| crystal | symmetry | case | method | remark | result |
|---|---|---|---|---|---|
| Mo(110) surface with a 1/2 ML (2×1) oxygen overlayer in threefold sites | - | C atom (in C5MoO5; bonded to O and Mo, and to Mo of the surface) of reacted Mo(CO)6 (split into C5MoO5 (on Mo and O) and CO (on Mo)), coverage 0.89 × 10¹⁴ cm⁻² | r2SCAN ΔSCF on r2SCAN+rVV10 geometries | not checked against measurements; other products may be lower | C 1s core-level shift (work function of the adsorbate-free surface added) with respect to C bound to O and Mo in gaseous molybdenum hexacarbonyl -2.67 eV; initial-state part of the C 1s shift (relative to C bonded to O and Mo in gaseous hexacarbonylmolybdenum, after adding the adsorbate-free surface's work function) 0.37 eV; final-state (screening) part of the C 1s shift (relative to C bonded to O and Mo in gaseous hexacarbonylmolybdenum, after adding the adsorbate-free surface's work function) -3.04 eV |
| a-SiO2 (4.1 OH/nm²) | - | C atom (in a molecule with no bond to the surface; bonded to H and 2 C) of intact adsorbed hexafluoroacetylacetone (enol), coverage 0.69 × 10¹⁴ cm⁻² | r2SCAN ΔSCF on r2SCAN+rVV10 geometries | not checked against measurements; one small patch, and a learned potential made the glass; the surface is metastable, as it has a lower form | ΔBE(C 1s) vs. C bonded to H and 2 C in Hhfac(g) -0.67 eV; initial-state part of the C 1s shift (relative to C bonded to H and 2 C in gaseous Hhfac) 0.01 eV; final-state (screening) part of the C 1s shift (relative to C bonded to H and 2 C in gaseous Hhfac) -0.68 eV |
| aminated monoclinic HfO2(001), with 3.8 bridging NH2 and 3.8 bridging OH per nm² | - | C atom (in C5H7O2; bonded to 3 H and C; one of 2 alike) of reacted acetylacetone (enol) (split into C5H7O2 (on Hf) and H (on N)), coverage 0.95 per nm² | HSE06 ΔSCF on r2SCAN+rVV10 geometries | not checked against measurements; the surface is metastable, as it has a lower form; other products may be lower | ΔE_B(C 1s) relative to C bound to 3 H and C (non-H neighbor at 1.50 Å) in the free Hacac molecule -0.84 eV |
| a-Al2O3 (7.2 OH/nm²) | - | C atom (bonded to H and 2 C; one of 5 alike) of intact adsorbed aniline, coverage 0.90 × 10¹⁴ cm⁻² | HSE06 ΔSCF on r2SCAN+rVV10 geometries | not checked against measurements; one small patch, and a learned potential made the glass; the surface is metastable, as it has a lower form | core-level C 1s binding-energy shift (relative to C bonded to H and 2 C in gaseous aniline, 1.39 and 1.40 Å from its heavy neighbours) 0.35 eV |
| clean C54-TiSi2(001) slab | - | C atom (bonded to H and 2 C, and to Si of the surface) of intact adsorbed pyrrole, coverage 0.64 × 10¹⁴ cm⁻² | RPBE ΔSCF on r2SCAN+rVV10 geometries | not checked against measurements; the thin slab distorts; the surface is metastable, as it has a lower form | core-level C 1s binding-energy shift (relative to C bonded to H and 2 C in gaseous pyrrole, after adding the adsorbate-free surface's work function) -1.55 eV |
| clean W(110) surface | - | C atom (in C4H4; bonded to H and C, and to 3 W of the surface) of reacted thiophene (split into C4H4 (on W) and S (on W)), coverage 0.88 × 10¹⁴ cm⁻² | r2SCAN ΔSCF on r2SCAN+rVV10 geometries | not checked against measurements; other products may be lower | core-level C 1s binding-energy shift (relative to C bonded to H, C and S in gaseous thiophene, after adding the adsorbate-free surface's work function) -2.08 eV; initial-state part of the C 1s shift (relative to C bonded to H, C and S in gaseous thiophene, after adding the adsorbate-free surface's work function) 1.02 eV; final-state (screening) part of the C 1s shift (relative to C bonded to H, C and S in gaseous thiophene, after adding the adsorbate-free surface's work function) -3.10 eV |
| bare Ir(111) | - | C atom (bonded to H and 2 C, and to Ir of the surface; one of 5 alike) of intact adsorbed aniline, coverage 0.98 per nm² | r2SCAN ΔSCF on r2SCAN+rVV10 geometries | not checked against measurements | C 1s BE shift from C coordinated to H and 2 C in gaseous aniline (bonds to heavy atoms 1.39 and 1.39 Å), aligned to the vacuum level by adding the WF of the adsorbate-free surface -0.13 eV; initial-state part of the C 1s shift (relative to C bonded to H and 2 C in gaseous aniline, 1.39 and 1.39 Å from its heavy neighbours, after adding the adsorbate-free surface's work function) 2.64 eV; final-state (screening) part of the C 1s shift (relative to C bonded to H and 2 C in gaseous aniline, 1.39 and 1.39 Å from its heavy neighbours, after adding the adsorbate-free surface's work function) -2.77 eV |
| NH2/NH-terminated β-Si3N4(0001) with 6.0 NH2 nm⁻² and 6.0 NH nm⁻² | - | C atom (in C4H12NSi; bonded to 2 H, N and C; one of 2 alike) of the adsorbed product of the step N-H* + SiH2(NEt2)2 → N-SiH2(NEt2)* + HNEt2, coverage 0.67 × 10¹⁴ cm⁻² | PBEsol ΔSCF on r2SCAN+rVV10 geometries | not checked against measurements; the product may have lower forms | core-level C 1s binding-energy shift (relative to C bonded to 2 H, N and C in gaseous SiH2(NEt2)2) -1.26 eV |
| hydroxylated (0001) surface of wurtzite ZnO with 5.6 bridging OH groups per nm² | - | C atom (in C2H5O; bonded to 3 H and C) of reacted EtOH (split into C2H5O (on Zn) and H (on O)), coverage 0.92 × 10¹⁴ cm⁻² | HSE06 ΔSCF on r2SCAN+rVV10 geometries | not checked against measurements; the slab has an unscreened polarization field; other products may be lower | core-level C 1s binding-energy shift (relative to C bonded to 3 H and C in gaseous EtOH) -2.46 eV |
| bare, unpassivated (100) TiN | - | C atom (in C9H17HfN2; bonded to 3 H and N; one of 4 alike) of the adsorbed product of the step HfCp(NMe2)3 → Hf(C5H5)(NMe2)2* + NMe2*, coverage 0.86 × 10¹⁴ cm⁻² | r2SCAN ΔSCF on r2SCAN+rVV10 geometries | not checked against measurements; the program warned about the relaxation's electronic state; the product may have lower forms; the hole is probably overscreened in this small cell | C 1s core-level shift relative to C bonded to 3 H and N in gas-phase HfCp(NMe2)3, with the work function of the adsorbate-free surface added -1.46 eV; final-state (screening) part of the C 1s shift (relative to C bonded to 3 H and N in gaseous HfCp(NMe2)3, after adding the adsorbate-free surface's work function) -1.94 eV |
| clean Ru(0001) surface | - | C atom (in C5H7CuO2; bonded to 3 H and C; C-C 1.51 Å) of the adsorbed product of the step Cu(acac)2 → Cu(acac)* + acac*, coverage 0.99 × 10¹⁴ cm⁻² | PBEsol ΔSCF on r2SCAN+rVV10 geometries | not checked against measurements; the product may have lower forms | C 1s CLS relative to C coordinated to 4 H in an isolated CH4 molecule, with the pre-adsorption surface work function added -0.89 eV |
| p(2×2) asymmetric-dimer reconstruction of clean Si(100) | - | C atom (bonded to 2 H, C and S) of intact adsorbed BuSH, coverage 0.85 × 10¹⁴ cm⁻² | r2SCAN ΔSCF on r2SCAN+rVV10 geometries | not checked against measurements; less sure, as electrons probably drifted into a level that the hole pulls down | core-level C 1s binding-energy shift (relative to C bonded to 2 H, C and S in gaseous BuSH) -0.69 eV; final-state (screening) part of the C 1s shift (relative to C bonded to 2 H, C and S in gaseous BuSH) -2.15 eV |
| H:Si0.5Ge0.5(100)-(2×1) with both atoms of every dimer singly H-terminated | - | C atom (in CH3O2; bonded to 2 H and 2 O) of reacted HCOOH (turned into CH3O2 (with H from the slab, on Si)), coverage 0.82 × 10¹⁴ cm⁻² | r2SCAN ΔSCF on r2SCAN+rVV10 geometries | not checked against measurements; one random arrangement of the alloy; other products may be lower | E_B(C 1s) − E_B(C 1s of gaseous HCOOH, site bonded to H and 2 O) -3.22 eV; initial-state part of the C 1s shift (relative to C bonded to H and 2 O in gaseous HCOOH) -0.81 eV; final-state (screening) part of the C 1s shift (relative to C bonded to H and 2 O in gaseous HCOOH) -2.41 eV |
| 4H-SiC | P63mc | N on C's site next to a vacancy of C, 4H polytype, charge -1, on the C site with 4 Si at 1.89 Å and the C site with 4 Si at 1.88 to 1.90 Å, atom: C with 4 Si at 1.84 to 1.89 Å, 3.2 Å from the defect | r2SCAN ΔSCF | such values missed their lab check | C 1s core-level shift relative to the same site in the perfect crystal -0.66 eV; C 1s BE shift referenced to the mean over C sites in the pristine host -0.63 eV; initial-state contribution to the C 1s core-level shift relative to the same site in the perfect crystal -0.63 eV; final-state term of the C 1s CLS (referenced to the equivalent site in the defect-free bulk) -0.03 eV |
| clean Rh(111) surface | - | C atom (bonded to H, 2 C and Ru; C-C 1.41 to 1.43 Å, C-Ru 2.28 Å; one of 3 alike) of intact adsorbed Ru(EtCp)2, coverage 1.01 × 10¹⁴ cm⁻² | RPBE ΔSCF on r2SCAN+rVV10 geometries | not checked against measurements; partly dissociated, with a bond stretched by over 18% | C 1s XPS chemical shift vs. C bonded to H, 2 C and Ru in the free Ru(EtCp)2 molecule (non-hydrogen neighbours at 1.43, 1.43 and 2.18 Å), after addition of the work function of the adsorbate-free surface -0.22 eV |
| bare amorphous InGaZnO4 | - | C atom (bonded to 3 H and Al, and to In of the surface) of intact adsorbed AlMe3, coverage 0.86 per nm² | PBEsol ΔSCF on r2SCAN+rVV10 geometries | not checked against measurements; one small patch, and a learned potential made the glass; at best metastable, as a reacted form is lower | C 1s photoelectron binding-energy shift ΔE_b, taking C bonded to 3 H and Al in gaseous (CH3)3Al as zero 0.06 eV |
| bare RuAl(110) | - | C atom (bonded to H and 2 C, and to Ru of the surface; one of 2 alike) of intact adsorbed pyrrole, coverage 1.00 per nm² | PBEsol ΔSCF on r2SCAN+rVV10 geometries | not checked against measurements | core-level C 1s binding-energy shift (relative to C bonded to H and 2 C in gaseous pyrrole, after adding the adsorbate-free surface's work function) -0.93 eV |
| SiO2/4H-SiC (polar faces, model 4) | - | C atom (bonded to 1 O at 1.40 Å and 3 C at 1.63 to 1.67 Å; bonded to the added O; 0.9 Å into the 4H-SiC from the interface at the Si face (0001) of 4H-SiC) at a C dangling bond (backed by three C, a C on a Si site of the top layer) with added OH (charge 0; 0.2 Å into the amorphous SiO2 from the interface at the Si face (0001) of 4H-SiC) in a stack | r2SCAN ΔSCF on HSE06 geometries | atoms' shifts narrowly missed their lab check; one small model of the interface | C 1s binding energy minus its average over interior sites of the 4H-SiC without the defect 4.24 eV |
| hydroxylated (-111) face of monoclinic-phase ZrO2 bearing 4.5 bridging OH groups per square nanometer | - | C atom (in C9H17N2Zr; bonded to H, 2 C and Zr; one of 5 alike) of the adsorbed product of the step O-H* + ZrCp(NMe2)3 → O-Zr(C5H5)(NMe2)2* + HNMe2, coverage 0.75 × 10¹⁴ cm⁻² | r2SCAN ΔSCF on r2SCAN+rVV10 geometries | not checked against measurements; the product may have lower forms | core-level C 1s binding-energy shift (relative to C bonded to H, 2 C and Zr in gaseous ZrCp(NMe2)3) -0.64 eV; initial-state part of the C 1s shift (relative to C bonded to H, 2 C and Zr in gaseous ZrCp(NMe2)3) 0.23 eV; final-state (screening) part of the C 1s shift (relative to C bonded to H, 2 C and Zr in gaseous ZrCp(NMe2)3) -0.87 eV |
| bare, unpassivated (10-10) AlN | - | C atom (bonded to 3 H and Si; one of 3 alike) of intact adsorbed SiMe3Cl, coverage 1.08 × 10¹⁴ cm⁻² | PBEsol ΔSCF on r2SCAN+rVV10 geometries | not checked against measurements; at best metastable, as a reacted form is lower | C 1s photoelectron line shift in binding energy, with C coordinated to 3 H and one Si in TMCS vapor set to zero -0.51 eV |